DFT results

crystal & case & method & remark & result \\
\hline
reaction iPr-dad* → 2 CH3CH(CH3)NCH* on Ni/Si-terminated NiSi(111) & iPr-dad: 1,4-diisopropyl-1,4-diazabutadiene & RPBE//rev-vdW-DF2 & not checked against measurements; the surface itself rearranges & reaction energy (each species adsorbed separately) -0.28 eV \\
dissociation of adsorbed CH$_{3}$C(C)CH$_{2}$ into adsorbed CH$_{3}$C(C)CH and H on W(110) & - & RPBE//rev-vdW-DF2 & not checked against measurements & reaction energy (each species adsorbed separately) -0.58 eV \\
reaction COOH* → CO* + OH* on Mo/Si-terminated tetragonal MoSi2(110) & - & rev-vdW-DF2 & not checked against measurements & reaction energy (each species adsorbed separately) -1.25 eV \\
amorphous SiO$_{2}$ film surface with an areal OH density of 4.1/nm² & reaction O-H* + SiMe2Cl2 → O-SiMe2Cl* + HCl (SiMe2Cl2 = dichlorodimethylsilane), 1.45 nm² periodic slab model & ωB97M-V//r2SCAN+rVV10 & not checked against measurements; one patch of a glass that a learned potential made; the reference surface relaxed to a lower form; the slab has a lower form & reaction energy (from the separated reactants to the adsorbed products) -0.66 eV; reaction energy (from the separated reactants to the separated products) -0.40 eV; desorption energy of the gaseous product 0.26 eV \\